Computed values

| crystal | case | theory | remark | result |
|---|---|---|---|---|
| NH2- and NH-covered beta-phase Si3N4(0001) (6.0 and 6.0 per nm², respectively) | W atom (in F4H2NW; bonded to 4 F and N, and to N of the surface) of the adsorbed product of the step N-WF5* + NH3 → N-WF4(NH2)* + HF (earlier: WF6 binds at N-H and loses F as HF), adsorbed at a surface density of 0.67 × 10¹⁴ per cm² | r2SCAN on r2SCAN+rVV10 geometries | the product may have lower forms; less sure, as electrons probably drifted into a level that the hole pulls down | QTAIM charge of W in the presence of the core hole, including the hole's charge 2.82 e; number of electrons gained by the adsorbate on core-hole formation from Bader analysis, which overestimates the charge transfer 0.58 |
| fully strained In0.5Ga0.5P on GaAs(001) | heterointerface 2 | r²SCAN | the alloy is an ordered stand-in; the same calculation in HSE06 missed its lab check | valence band offset (VBM of GaAs less that of In0.5Ga0.5P) 0.31 eV |